amorphous gallium zinc oxide with an atomic Ga:Zn ratio of 1:1, Zn atom (bonded to 4 O; 2.50 Å from the defect) at interstitial H (charge +1; as a hydroxyl; nearest metals Ga at 2.4 Å, Zn at 2.5 Å, Ga at 2.6 Å, Zn at 3.1 Å and Zn at 3.1 Å) / HSE06 on r²SCAN geometries (remark: such values missed their lab check; a learned potential made the glass; includes a lasting rearrangement of the glass) / electric quadrupole interaction constant C_Q(⁶⁷Zn): 18.6 MHz
amorphous indium zinc oxide with an atomic In:Zn ratio of 1:5, Zn atom (bonded to 4 O; to 5 O without the defect; 3.19 Å from the defect) at interstitial H (charge -1; as a hydroxyl; nearest metals Zn at 2.4 Å, Zn at 2.4 Å, Zn at 2.5 Å, Zn at 2.6 Å and Zn at 2.6 Å) / DFT-r2SCAN (remark: such values missed their lab check; a learned potential made the glass; it may ionize in a larger cell; metals trap two of the electrons, and in HSE06 such forms are almost never as stable as charge +1; includes a lasting rearrangement of the glass) / electric quadrupole interaction constant C_Q(⁶⁷Zn): -17.6 MHz / asymmetry parameter η of the electric field gradient tensor: 0.80
amorphous indium zinc oxide with an atomic In:Zn ratio of 1:2, Zn atom (bonded to 4 O; 3.77 Å from the defect) at an O vacancy (charge +2; the missing O was bonded to 3 Zn; nearest metals Zn at 2.1 Å, Zn at 2.2 Å, Zn at 2.8 Å, Zn at 2.8 Å and Zn at 3.2 Å) / DFT-r2SCAN (remark: such values missed their lab check; a learned potential made the glass; the sign means little, as η is near 1) / electric quadrupole interaction constant C_Q(⁶⁷Zn): 13.8 MHz / asymmetry parameter η of the electric field gradient tensor: 0.97
amorphous gallium zinc oxide with an atomic Ga:Zn ratio of 1:5, Zn atom (bonded to 4 O at 1.96 to 2.12 Å) (the lower in coupling of 2 such), pristine structure from quench run 4 / r²SCAN with semicore states (remark: such values missed their lab check; a learned potential made the glass) / electric quadrupole interaction constant C_Q(⁶⁷Zn): 23.6 MHz